Calculations on an O atom (in C4H10O3P; bonded to H and P; donating an H bond to O) of reacted BuPO3H2 (split into C4H10O3P (on Mo) and H (on O)) on Mo(110)-(2×1) with 0.5 ML of O in threefold hollow sites (θ = 0.55 nm⁻²) with r²SCAN on r²SCAN+rVV10 geometries (remark: other products may be lower) yield a ground-state Bader charge of O of -1.46 e, an O Bader charge (core-hole state, incl. hole charge) of -0.87 e and a Bader electron gain ΔN of the adsorbate in response to core ionization (overestimates the transferred charge) of 0.33.

With r²SCAN on r²SCAN+rVV10 geometries, we obtain for a surface O atom (bonded to Si, and to Ta of the adsorbate; accepting an H bond from O; 0.2 Å below the adsorbate-free surface's top heavy atom; one of 2 alike) beside the adsorbed product of the step O-H* + O-Ta(NMe2)4* → (O)2Ta(NMe2)3* + HNMe2 (earlier: Ta(NMe2)5 binds at O-H and loses NMe2 as HNMe2) on amorphous SiO2 bearing 4.1 OH groups per square nanometer (θ = 0.69 nm⁻²) (remark: one small patch, and a learned potential made the glass; the surface is metastable, as it has a lower form; the product may have lower forms) a ground-state Bader charge of O of -1.50 e, an O Bader charge (core-hole state, incl. hole charge) of -0.87 e and a CLS_max − CLS_min for O 1s over like atoms (initial state) of 0.23 eV.

With r2SCAN, we obtain for the O–Al complex (O_i–Al_Y) in cubic O3Y2 (charge -2, on the Y site with 6 O at 2.25 to 2.33 Å, atom: O with 1 Al at 1.75 Å and 3 Y at 2.21 to 2.22 Å, part of the defect) a ground-state Bader charge of O of -1.50 e and an O Bader charge variation ΔQ with respect to the perfect lattice of -0.03 e.

Calculations on the W–C complex (WHf–CO) in monoclinic HfO2 (defect charge +2, O site with CN = 3, host d(O–Hf) = 2.04–2.14 Å) with r2SCAN yield a Bader charge of one O atom 1.6 Å from the defect center of -1.15 e, a mean Bader charge on 2 O atoms at 2.2 Å from the defect centre of -1.27 e, a Bader charge of one O atom 2.3 Å from the defect center of -1.30 e, a Bader charge of one O atom 2.8 Å from the defect center of -1.28 e, a Bader charge of one O atom 2.9 Å from the defect center of -1.30 e and a Bader charge of one Hf atom 3.1 Å from the defect center of 2.63 e.